First-principles data

We ran SevenNet-0 (machine-learned potential) on VCuPd2 (P4/mmm) (remark: doubtful: the cell and its end members may not have kept one structure) and found that its energy of mixing from VCu3 and VPd3 in the P4/mmm structure is -34.51 meV/atom.